First-principles data

According to LAK on r2SCAN geometries, an O atom (bonded to 1 In, 1 Ga and 1 Zn; to 1 In and 2 Ga without the defect; 1.88 Å from the defect) at an O vacancy (charge +2; the missing O was bonded to 2 In, 1 Ga and 1 Zn; nearest metals Ga at 2.0 Å, In at 2.1 Å, In at 2.5 Å, Zn at 2.6 Å and Zn at 3.2 Å) in amorphous indium gallium zinc oxide with an atomic ratio of In:Ga:Zn = 4:2:3 (remark: such values missed their lab check; a learned potential made the glass; the sign means little, as η is near 1) has a ¹⁷O quadrupolar coupling constant C_Q of 3.86 MHz. According to transition-state theory on r2SCAN+rVV10, the reaction O-H* + Ru(EtCp)2 → O-Ru(EtCp)* + EtCpH (Ru(EtCp)2 = bis(ethylcyclopentadienyl)ruthenium) at a full inhibitor layer of butyltrihydroxysilane (bound by Si(nBu)(OH)3 + H* → SiC4H11O2* + H2O; 2.8 per nm²), less one molecule per cell, on a-SiO2 with a surface OH coverage of 4.1 per nm² (1.45 nm² cell, gas at 10 Pa) (remark: not checked against measurements; one patch of a glass that a learned potential made; the separated products may be too high; the slab has a lower form; with estimated vibrations) has an E_a for desorption of the gaseous product (Arrhenius, 250 °C) of 1.00 eV, a lg(A/s⁻¹), desorption of the gaseous product, T = 250 °C of 17.7 and a base-10 logarithm of the product desorption rate constant in s⁻¹ at 250 °C of 8.1. At the HSE06 level, W substituting for Ga (W_Ga) in monoclinic Ga2O3 (charge +2, spin 1/2, on the Ga site with 6 O at a mean 2.00 Å, about Cs symmetry, nucleus: Ga with 4 O at 1.81 to 1.93 Å, 3.4 Å from the atom with the most spin) (remark: the isotropic part lacks core polarization) shows an isotropic hyperfine parameter a(⁶⁹Ga) of 5.20 MHz and a Ga-69 dipolar hyperfine constant A_dip (A∥ = A_iso + 2A_dip) of 0.41 MHz. According to r2SCAN, a Ga atom (bonded to 5 O at 1.83 to 2.25 Å) in underdense amorphous InGaZnO4 of density 4.75 g/cm³ (defect-free, quenched sample 7) (remark: such values missed their lab check; a learned potential made the glass) has a ⁷¹Ga C_Q of -18.5 MHz and a quadrupole asymmetry parameter η of 0.15. At the rev-vdW-DF2 on r2SCAN+rVV10 geometries level, one Sb atom on free-standing graphene with a six-atom hole (one ring) whose 6 rim atoms each carry one F (remark: the same calculation in r2SCAN+rVV10 missed its lab check; the highest hop lies on one face, not in the crossing) shows an energy of the transition state for crossing the sheet, with the free atom as zero of 1.18 eV and a transition-state energy for passing through the sheet, relative to an adatom on the pristine sheet of 1.36 eV. At the scalar-relativistic ωB97M-V level, an isolated neutral Cl–Cs atom pair (lowest electronic state found, relative to the separate atoms) (remark: not checked against measurements) shows an interaction energy at a separation of 0.6 Å of 966.9 eV, an interaction energy at a separation of 0.7 Å of 586.4 eV, an interaction energy at a separation of 0.8 Å of 380.9 eV, an interaction energy at a separation of 0.9 Å of 258.3 eV, an interaction energy at a separation of 1 Å of 178.7 eV and an interaction energy at a separation of 1.1 Å of 124.3 eV. According to r2SCAN molecular dynamics, the recoil ejection of Cl from the surface of clean Si(100)-p(2×2) buckled-dimer surface after addition of 5.1 HCl per nm² (kick along the outward normal to the Cl atom, which has 1 Cl-Si bond to the surface and is outermost, 1.18 nm² cell at 0 K, one trajectory after a recoil of 5.14 eV) has a mag. moment on the Cl (atomic spheres, 10.11 fs) of 0.00 Bohr magnetons, a mag. moment on the Cl (atomic spheres, 22.4 fs) of 0.00 Bohr magnetons, a mag. moment on the Cl (atomic spheres, 35.6 fs) of 0.00 Bohr magnetons, a mag. moment on the Cl (atomic spheres, 55.4 fs) of 0.36 Bohr magnetons and a mag. moment on the Cl (atomic spheres, 79.6 fs) of 0.46 Bohr magnetons. According to PBE0-D3(BJ)//ωB97X-D3(BJ), the pre-reactive complex for gas-phase ligand exchange between AlCl3 and Zn(C2H5)2 to form Al(C2H5)Cl2 and Zn(C2H5)Cl (singlet) (remark: not checked against measurements) has a ΔH_298 with respect to the isolated reactants of -46.5 kJ mol⁻¹. According to TASK on r2SCAN+rVV10 geometries, V-doped 2H-MoSe2 (P63/mmc) with 3.12% of Mo sites substituted (5.0×10²⁰ cm⁻³) (bulk layered crystal, periodic array of neutral dopants, at the undoped r2SCAN+rVV10 lattice, no spin-orbit coupling) (remark: not checked against measurements; the sampled k-points may miss some valleys) has an E_V − E_F of 0.208 eV and an energy difference between the conduction band edge and the Fermi level (E_c − E_F) of 1.384 eV. According to r2SCAN+rVV10, an isolated Ru adatom on a pseudomorphic Ag monolayer on Mo(110) (remark: not checked against measurements; the clean slab's structure differs between functionals; the added element's arrangement is assumed) has an E_d (hopping, easiest direction) of 0.296 eV and an adatom–surface atom exchange barrier, E_ex of 0.846 eV. At the r2SCAN level, the (0001) intrinsic stacking fault with ...ABABCACA... stacking in ZnO [P6_3mc] (remark: this method missed its lab check) shows a fault energy per unit area of 68.4 mJ/m² and an unrelaxed fault energy of 69.1 mJ/m². According to transition-state theory on RPBE-D3(0) on r2SCAN+rVV10 geometries, one Cl atom on free-standing monolayer h-BN with a divacancy (remark: not checked against measurements; bonds of the sheet break open; only between two bound sites, not for getting free; leaving the opening costs more; rough, by a factor of ten or more; no tunnelling) has a log_10[k(25 °C)/s⁻¹] for crossing the sheet-penetration barrier from the site where it lands of -4.7 and a log_10[k(400 °C)/s⁻¹] for crossing the sheet-penetration barrier from the site where it lands of 4.9. According to HSE06 on r2SCAN geometries, an In atom (bonded to 5 O at 2.08 to 2.37 Å) in amorphous In-Ga-Zn oxide (In:Ga:Zn = 2:1:3) (defect-free, quenched sample 2) (remark: such values missed their lab check, which had only other elements; a learned potential made the glass) has a C_Q(¹¹⁵In) of -269 MHz. According to rev-vdW-DF2//r2SCAN+rVV10, the reaction O-H* + Hf(NMe2)4 → O-Hf(NMe2)3* + HNMe2 (Hf(NMe2)4 = tetrakis(dimethylamido)hafnium) at a full inhibitor layer of 3-hexyne (bound by hexyne + H* → C6H11*; 2.5 per nm²) on a-HfO2 with a surface OH coverage of 6.7 per nm² (1.19 nm² cell) (remark: not checked against measurements; a surface atom is drawn up, over an unknown barrier; one patch of a glass that a learned potential made) has a ΔE_rxn (separated reactants → adsorbed products) of 0.07 eV and a reaction energy to the fully separated products, referenced to the separated reactants of 0.45 eV. At the ωB97X-D3(BJ) level, gaseous GaH2I⁻ (doublet, anion of: dihydridoiodogallium) shows a gallium–hydrogen distance (centre to ligand) of 1.609 angstrom, a gallium–iodine distance of 2.663 angstrom, a H–Ga–H angle of 115 deg and a ∠H–Ga–I of 105 deg. At the HSE06 ΔSCF level, a Ga atom (bonded to 4 N at 1.93 to 1.96 Å; 1.7 Å into the GaN from the interface at the N face (000-1) of GaN) in a stack of Al2O3-on-GaN heterostructure with (0001) substrate orientation (remark: atoms' shifts narrowly missed their lab check; one small model of the interface; the glass has partly ordered) shows a core-level shift (CLS) of Ga 2p from its mean binding energy at interior sites of the GaN of 0.12 eV.